Computed values

Crystal & Space group & System & Functional & Remark & Result \\
\hline
potassium lithium chromium fluoride K2LiCrF6 & Fm-3m & zinc substituting for chromium (Zn_Cr), 1 out of 4 & PBEsol & - & total spin moment m_s of the cell 8 Bohr magnetons; maximum site-projected spin moment 2.485 Bohr magnetons \\
magnesium zinc gallium oxide MgZnGa4O8 & R3m & neutral gallium vacancy (V_Ga) (6-fold site), periodic cell with 56 atoms & LDA & - & total spin moment m_s of the cell 3 Bohr magnetons; maximum site-projected spin moment 0.551 Bohr magnetons \\
SiC & P3m1 & iridium substituting for silicon (Ir_Si) (site 5 of 5), 1 out of 20 & PBEsol & doubtful & total spin moment m_s of the cell 0.500 Bohr magnetons; maximum site-projected spin moment 0.164 Bohr magnetons \\
chalcopyrite AlAgSe2 & - & chromium substituting for silver (Cr_Ag), 1 out of 10 & PBEsol & - & total spin moment m_s of the cell 4.931 Bohr magnetons; maximum site-projected spin moment 3.916 Bohr magnetons \\
H2MnP2O7 & C2/c & Si substituting for P, 1 in 8 & PBEsol & - & total spin moment m_s of the cell 19 Bohr magnetons; maximum site-projected spin moment 4.122 Bohr magnetons \\
epsilon-InSe & P-6m2 & Bi substituting for Se (site 1 of 2), 1 in 16 & HSE06 & doubtful & total spin moment m_s of the cell 0.500 Bohr magnetons; maximum site-projected spin moment 0.171 Bohr magnetons \\
Sc3Al3N2O6 & C2/m & neutral Sc vacancy (6-fold site), 28-atom cell & PBEsol+SOC & doubtful: the moment doesn't fit the electron count, so bands are partly filled on this k-mesh & total spin moment m_s of the cell 2.094 Bohr magnetons; maximum site-projected spin moment 0.514 Bohr magnetons; largest single-atom μ_orb (magnitude) 0.000 Bohr magnetons \\
Al7InP5As3 & Cm & neutral arsenic vacancy (V_As) (site 2 of 3), periodic cell with 32 atoms & HSE06 & doubtful: the k-mesh, or the interpolation on it, may be too coarse & total spin moment m_s of the cell 0.500 Bohr magnetons; maximum site-projected spin moment 0.046 Bohr magnetons \\
MgCd4Se2Te3 & Cm & neutral Cd vacancy (next to 3 Se and 1 Te), 30-atom cell & r2SCAN & doubtful: the moment doesn't fit the electron count, so bands are partly filled on this k-mesh & total spin moment m_s of the cell 1.405 Bohr magnetons; maximum site-projected spin moment 0.263 Bohr magnetons \\
delafossite LaCuO2 & R-3m & Te substituting for Cu, 12.5% Te & r2SCAN+rVV10 & - & total spin moment m_s of the cell 1 Bohr magnetons; maximum site-projected spin moment 0.161 Bohr magnetons \\
Nb3Fe3SO11 & P1 & well-separated dopants & HSE06 & not the ground state; doubtful: the run may have ended in a false, metastable or unconverged electronic or spin state & total spin moment m_s of the cell 28 Bohr magnetons \\
C3N & Cmmm & neutral N vacancy, 32-atom cell & r2SCAN+D3(BJ) & - & total spin moment m_s of the cell 3 Bohr magnetons \\
scandium ruthenium germanide Sc4Ru7Ge6 & Im-3m & manganese substituting for ruthenium (Mn_Ru) (6-fold site), 1 out of 14 & r2SCAN+rVV10 & doubtful & total spin moment m_s of the cell 1.381 Bohr magnetons \\
nickel tin oxide NiSnO3 & R3c & iron substituting for nickel (Fe_Ni), 1 out of 8 & PBEsol+U & doubtful: the moment doesn't fit the electron count, so bands are partly filled on this k-mesh & total spin moment m_s of the cell 2.518 Bohr magnetons; maximum site-projected spin moment 3.979 Bohr magnetons \\
barium hafnium nitride BaHfN2 & P4/nmm & indium substituting for hafnium (In_Hf), 1 out of 8 & TASK & doubtful: the moment doesn't fit the electron count, so bands are partly filled on this k-mesh & total spin moment m_s of the cell 0.704 Bohr magnetons; maximum site-projected spin moment 0.202 Bohr magnetons \\
chalcopyrite InAgS2 & - & rhodium substituting for silver (Rh_Ag), 25% Rh doping & LDA & doubtful & total spin moment m_s of the cell 0.374 Bohr magnetons; maximum site-projected spin moment 0.231 Bohr magnetons \\
magnesium scandium tin nitride MgSc2SnN4 & Pmm2 & neutral scandium vacancy (V_Sc) (site 2 of 2), periodic cell with 32 atoms & r2SCAN & - & total spin moment m_s of the cell 2.904 Bohr magnetons; maximum site-projected spin moment 0.656 Bohr magnetons \\
cesium tin gallium fluoride CsSnGaF6 & P1 & neutral fluorine interstitial (F_i), periodic cell with 27 atoms & HLE16 & - & total spin moment m_s of the cell 1 Bohr magnetons \\
zinc titanium oxide ZnTiO3 & P-1 & neutral zinc vacancy (V_Zn), periodic cell with 30 atoms & r2SCAN & - & total spin moment m_s of the cell 2 Bohr magnetons; maximum site-projected spin moment 0.746 Bohr magnetons \\
hafnium vanadium sulfide Hf3VS8 & P2/m & neutral hafnium vacancy (Vac_Hf) (site 3 of 3), periodic cell with 24 atoms & HSE06+D3(BJ) & - & total spin moment m_s of the cell 2 Bohr magnetons; maximum site-projected spin moment 0.962 Bohr magnetons \\
cubic antiperovskite Ca3GeO & - & carbon substituting for oxygen (C_O), 25% C doping & r2SCAN+rVV10 & doubtful: the moment doesn't fit the electron count, so bands are partly filled on this k-mesh & total spin moment m_s of the cell 0.889 Bohr magnetons; maximum site-projected spin moment 0.494 Bohr magnetons \\
AgNCO & Cmcm & silicon substituting for oxygen (Si_O), 8.33% Si doping & LDA & - & total spin moment m_s of the cell 1.942 Bohr magnetons; maximum site-projected spin moment 0.531 Bohr magnetons \\
BiNa2SbO4 & C2 & nitrogen substituting for oxygen (N_O) (3-fold site), 1 out of 16 & WC & - & total spin moment m_s of the cell 1 Bohr magnetons; maximum site-projected spin moment 0.301 Bohr magnetons \\
chalcopyrite GaCuSe2 & I-42d & tantalum substituting for gallium (Ta_Ga), 1 out of 10 & PBEsol & - & total spin moment m_s of the cell 1.926 Bohr magnetons; maximum site-projected spin moment 0.913 Bohr magnetons \\
tetragonal BaO2 & I4/mmm & Al substituting for O, 1 in 32 & PBEsol & doubtful: the moment doesn't fit the electron count, so bands are partly filled on this k-mesh & total spin moment m_s of the cell 0.778 Bohr magnetons; maximum site-projected spin moment 0.029 Bohr magnetons \\
ordered CdS0.75Se0.25 & P-4m2 & neutral cadmium vacancy (V_Cd) (next to 2 S and 2 Se), periodic cell with 32 atoms & r2SCAN+D4 & doubtful: the moment doesn't fit the electron count, so bands are partly filled on this k-mesh & total spin moment m_s of the cell 0.741 Bohr magnetons; maximum site-projected spin moment 0.172 Bohr magnetons \\
Fr2AgInCl6 & Fm-3m & neutral Fr vacancy, 40-atom cell & r2SCAN & doubtful & total spin moment m_s of the cell 1 Bohr magnetons \\
Ga3N2As & P63mc & neutral Ga vacancy (next to 3 N), 48-atom cell & optB86b-vdW & doubtful & total spin moment m_s of the cell 0.351 Bohr magnetons; maximum site-projected spin moment 0.045 Bohr magnetons \\
ordered Ge0.5Si0.5O2 & Cmmm & arsenic substituting for oxygen (As_O) (next to 2 Ge and 1 Si), 1 out of 32 & r2SCAN+rVV10 & - & total spin moment m_s of the cell 1 Bohr magnetons; maximum site-projected spin moment 0.379 Bohr magnetons \\
magnesium cobalt vanadium oxide MgCo2V2O8 & C2/m & germanium substituting for vanadium (Ge_V), 1 out of 4 & r2SCAN & - & total spin moment m_s of the cell 13 Bohr magnetons; maximum site-projected spin moment 2.816 Bohr magnetons \\
MgZn7SSe7 & Cm & Cu substituting for Zn (site 5 of 5), 14.3% Cu & B1WC & doubtful & total spin moment m_s of the cell 0.000 Bohr magnetons; maximum site-projected spin moment 0.000 Bohr magnetons \\
K2SrSnBr6 & R3 & Te substituting for Br (site 2 of 2), 16.7% Te & r2SCAN & doubtful & total spin moment m_s of the cell 0.500 Bohr magnetons; maximum site-projected spin moment 0.260 Bohr magnetons \\